First-principles data

HSE06 hybrid DFT gives NaGaO2 in R-3m a calculated VBM–CBM gap of 5.0 eV.

PBE0 gives NiAl7W12O48 in P1 a mean atomic volume of 16 Å³/atom.

r2SCAN+rVV10 gives the (0001) surface of Rb2Zn3F8 in R-3m an ionisation energy of 4.5 eV.

r2SCAN meta-GGA predicts that β-aluminium titanate has a mean atomic volume of 10 Å³/atom.

r2SCAN meta-GGA gives Ge₃LaRu in I4mm, no. 107 a theoretical density of 7.63 g/cm^3, an energy above the convex hull of competing phases of -41 meV per atom, a crystal binding energy relative to isolated atoms of 5.03 eV per atom and a density of states at the Fermi level of 0.39 per eV per atom.

DFT (PBEsol) gives AlBa₂Ge₂ in C2/m, no. 12 an enthalpy of formation of -0.5 eV per atom.

r2SCAN+rVV10 predicts that AlK₃Se₃ in P2₁/c, no. 14 has a magnetic moment of 0.0 μB per atom.

r2SCAN meta-GGA predicts that C₄Sc₅Ta in C2, no. 5 has an enthalpy of formation of -0.7 eV per atom.

r2SCAN meta-GGA predicts that the (001) AlGe₃Pt₄ surface in Pm, no. 6 has a surface formation energy of 1.4 J m-2.

r2SCAN+rVV10 gives CsCl-type BiTh a mean energy for a set of vacant lattice sites of 1.41 eV.

r2SCAN meta-GGA predicts that La₃Ni₃Sn in P6₃/m, no. 176 has a mean energy for a set of vacant lattice sites of 1.66 eV.

r2SCAN+rVV10 gives the (100) surface of CoNbTe2 in P21/c a vacuum work function of 4.5 eV.

r2SCAN (on a learned potential's structures, which DFT didn't relax again where its forces were small, with any size correction from that potential's own relaxations) gives Bi2Ge3O9 in P63/m (ion: Li, by: interstitial, directions: 1) an E_m (Li_i, lowest-barrier path) of 0.796 eV.

r2SCAN meta-GGA predicts that the (010) BLaNi₂Pt surface in Imma, no. 74 (no spin) has a vacuum work function of 4.1 eV.

GW (G₀W₀@r2SCAN) gives AlNa₃Te₃ in P2₁/c, no. 14 (start: r²SCAN) a calculated VBM–CBM gap of 3.7 eV.

r2SCAN meta-GGA gives ThMn3Al2 in P6/mmm a modulus of rigidity (G) of 59 GPa and a Young's modulus (Y) of 141 GPa.